First-principles data

shorted FeCAP made of (001)-oriented Pca21 HfO2 and (111)-oriented, hafnium-terminated HfN electrodes, abrupt monodomain MFM stack, ferroelectric of 8 cation layers, rs-HfN strained to its lattice, P with respect to cubic fluorite | HSE06 band edges on the r2SCAN+rVV10 line-up (remark: this method missed its lab check; the electrode is strained by up to 5.8%) | EC − EF at the interface that the polarisation points away from 1.54 eV | φBn at the interface where P points from the film into the electrode 2.27 eV | p-type SBH (polarization away from the interface) 4.63 eV | Schottky barrier for holes ΦBp (P toward the contact) 3.91 eV
a shorted capacitor of wurtzite Ga0.67Sc0.33N (0001) between Ag(111) electrodes, 8 cation planes thick, ordered alloy with zigzag chains of the rarer cation, fcc Ag strained to fit the film, abrupt single-domain model | r2SCAN+rVV10 (remark: the same calculation in HSE06 missed its lab check) | EC − EF at the interface that the polarisation points away from 2.42 eV | φBn at the interface where P points from the film into the electrode 1.64 eV | p-type SBH (polarization away from the interface) 1.02 eV | Schottky barrier for holes ΦBp (P toward the contact) 1.81 eV
shorted FeCAP made of (001)-oriented Pca21 Hf0.5Zr0.5O2 and (111)-oriented, titanium-terminated TiN electrodes, 8 cation layers, ordered alloy, rock-salt TiN pseudomorphic to the film, abrupt, single domain, P = 0 for cubic fluorite, electrode metal of the first plane at the top interface substituted by Ru, P pointing away from the top interface | PBEsol with a finer k-mesh on r2SCAN+rVV10 geometries (remark: the same calculation in HSE06 missed its lab check; the film became distorted at an interface) | EC − EF at the interface that the polarisation points away from 1.15 eV | φBn at the interface where P points from the film into the electrode 0.27 eV | p-type SBH (polarization away from the interface) 2.85 eV | Schottky barrier for holes ΦBp (P toward the contact) 3.72 eV
orthorhombic (Pca2_1) Hf0.5Zr0.5O2(001) ferroelectric capacitor with Mo(110) electrodes at zero bias, thickness: 8 cation planes, alloy: ordered, electrodes: bcc Mo strained to the film, model: abrupt, single-domain, P reference: cubic fluorite, top interface: 100% Sc on the outermost cation sites and 1/2 O removed per site, P direction: bottom to top | PBEsol with a finer k-mesh on r2SCAN+rVV10 geometries (remark: the same calculation in HSE06 missed its lab check; the film became distorted at an interface) | EC − EF at the interface that the polarisation points away from 1.28 eV | φBn at the interface where P points from the film into the electrode 0.64 eV | p-type SBH (polarization away from the interface) 2.75 eV | Schottky barrier for holes ΦBp (P toward the contact) 3.38 eV